Simulation summary

The reaction Si-Si + HCl → Si-Cl + H-Si of one molecule with one Si-Si bond in a-Si:H with C_H = 10 at.% (simulation cell: H12Si108) (one scissile bond of 2.29 Å, chosen for a low-energy TS, Si under attack linked to 4 Si, leaving-group Si linked to 4 Si at 62°, 111° and 138° to the scissile bond) was studied in transition-state theory on r2SCAN+rVV10 (remark: not checked against measurements; a learned potential made the glass; some cells of the glass have a lower form; may be several orders of magnitude too high; the attacked bond doesn't fully break; no tunnelling or back reaction), where its log10 of the reaction rate per bond in s⁻¹ at 25 °C, in equilibrium with the gas at 1 bar equals 7.7. Within transition-state theory on r2SCAN+rVV10, the reaction Ga-O + NH3 → Ga-NH2 + H-O of one molecule with one Ga-O bond in glassy InGaZnO4 (at one 1.91 Å bond between the attacked Ga (bonded to 5 O) and the leaving O (bonded to 2 Ga and 1 In, at 104° and 105° to the bond), selected for its low transition state) (remark: not checked against measurements; a learned potential made the glass; other bonds change too; may be several orders of magnitude too high; the search is unsure in glasses with a metal; rough, as the saddle's unstable mode wasn't resolved; no tunnelling or back reaction) is found to have a log10 of the reaction rate per bond in s⁻¹ at 25 °C, in equilibrium with the gas at 1 bar of -4.1.